Crystal, Symmetry, Case, Functional, Remark, Result
silicon–carbon bond rupture by F⁻ together with NH4⁺ in water for the SiF3–CH3 cluster representing a low-k organosilicate, -, "3 extra explicit H2O, [preassociated etchant] = 1 M, associative mechanism", LC-ωPBE-D3(BJ)/SMD//B3LYP-D4, this method missed its lab check, "G(reactant complex) − G(separated reactants) at 25 °C 24.5 kJ mol⁻¹; Gibbs free energy change at 25 °C from the separated reactants to transition state 1 (Si-F bond-forming step) 30.4 kJ mol⁻¹; relative Gibbs energy of intermediate 1 (adduct, 25 °C, separated reactants = 0) 0.5 kJ mol⁻¹; free energy of the second transition state (formation of the Si–O bond) relative to the isolated reactants at 25 °C 33.9 kJ mol⁻¹; Gibbs free energy change from the separated reactants to the second intermediate, an adduct, at 25 °C 31.9 kJ mol⁻¹; Gibbs energy of the third transition state relative to the separated reactants (Si-C breaks and H transfer, 25 °C) 126.1 kJ/mol"
In3AlAs4, P-43m, "substitutional Mo on the In site (MoIn), ordered alloy", r²SCAN+rVV10, this charge state isn't settled, QTAIM charge of the Mo atom with the defect in the 0 charge state 0.89 e
the gas-phase reaction InMe3 + H2S → InMe2(SH) + CH4, -, -, ωB97M-V//PBE0-D3(BJ), not checked against measurements; the barrier from the reactants' complex may be much higher, "ΔH‡ (298 K), one step, relative to separated reactants 42.9 kJ mol⁻¹; one-step Gibbs free energy barrier at 298 K and 1 bar relative to the separated reactants 87 kJ mol⁻¹; one-step Gibbs free energy barrier at 500 K and 1 bar relative to the separated reactants 117 kJ mol⁻¹; one-step Gibbs free energy barrier at 700 K and 1 bar relative to the separated reactants 147 kJ mol⁻¹"
"H-containing amorphous SiBCN (8 at.% H, simulated as Si28B24N54C8H10)", -, "one Kr atom, at the minimum-energy site of one simulation cell, centre 2.99 Å from the closest atom of the guest-free glass, closest contact Kr···H = 2.99 Å", PBE0-D3(BJ) on r²SCAN+rVV10 geometries, not checked against measurements; the glass is a bond-switching model, "solution energy E_sol (gas-phase reference, negative = bound) -0.33 eV"
clean CoSi2(111) surface with Si–Co–Si trilayer termination, -, "surface Co atom (bonded to 7 Si, and to C of the adsorbate; 0.5 Å below the adsorbate-free surface's top heavy atom) beside reacted hexafluorobutadiene (split into C4F5 (on Co and Si) and F (on Si)), surface coverage 0.91 nm⁻²", PBEsol ΔSCF on r²SCAN+rVV10 geometries, "its lab check passed, but had no case like this; its calibration, in a metal, may not carry over; other products may be lower", binding energy Eb of the cobalt 2p3/2 level with respect to the Fermi energy after calibration to one experimental line 778.68 eV
OH on θ-TaN(0001) with a full NH layer in place of the next N layer, -, "coverage 1.12 per nm², reacted: OH2 (with H from the surface, unbound)", rev-vdW-DF2, not checked against measurements; an idealized termination; other products may be lower, "adsorption energy with surface reaction, referenced to the gas-phase molecule (exothermic negative) -2.61 eV"
gaseous Ru(allyl)(CO)3⁻, -, anion of: (allyl)tricarbonylruthenium, ωB97M-V//ωB97X-D3(BJ), -, ground-state spin multiplicity (2S + 1) 1
"Al,Ga-codoped t-Hf0.5Zr0.5O2 (P42/nmc) with 3.12% Al and 3.12% Ga on the cation sublattice and 1.56% of O sites vacant for charge compensation", -, "cell and ions relaxed to zero stress, single Hf15Zr15AlGaO63 SQS cell", r²SCAN+rVV10, -, effective coordination of Ga atoms 4.0; mean Ga bond length 1.897 Å; effective coordination of O atoms 3.1; mean O bond length 2.111 Å